DFT (PBEsol) run on CdZn2S3 (space group P63mc), Mg_Zn (site 2 of 2), site fraction 1/16 finished: energy of substitution = -1.20 eV